DFT results

At the r2SCAN with HSE06 band edges level, the 6H-SiC(0001)/SrSi interface (remark: this method failed its lab check) shows an electron barrier of 0.58 eV and a hole barrier of 2.33 eV. At the r2SCAN+rVV10 with HSE06 band edges level, cubic HfO2(110) covered by cubic Co(110) (remark: this method failed a lab check: a barrier's change between two metals on one substrate) shows an electron barrier of 1.84 eV and a hole barrier of 3.59 eV. According to r2SCAN with HSE06 band edges, the Si(100)/TaS2 interface (remark: this method failed its lab check) has an electron barrier of 0.55 eV and a hole barrier of 0.57 eV. At the r2SCAN with HSE06 band edges level, the diamond(110)/MnSb interface (remark: this method failed its lab check) shows an electron barrier of 4.06 eV and a hole barrier of 1.23 eV. According to r2SCAN with hybrid band edges, amorphous Si0.7Hf0.3O1.22N0.52 on Si (remark: a learned potential made the glass; this method failed its lab check) has an electron barrier of 1.901 eV and a hole barrier of 3.204 eV. At the r2SCAN+rVV10 with HSE06 band edges level, orthorhombic Ag2SeO4(011) covered by orthorhombic SrNbO3(100) (remark: this method failed a lab check: a barrier's change between two metals on one substrate) shows an electron barrier of -0.17 eV and a hole barrier of 2.21 eV. According to r2SCAN with HSE06 band edges, the Si(100)/PdSn3 interface (remark: this method failed its lab check) has an electron barrier of 0.63 eV and a hole barrier of 0.49 eV. At the r2SCAN+rVV10 with HSE06 band edges level, Nb(110) in contact with bixbyite-type Y2O3(110) shows an electron barrier of 1.71 eV.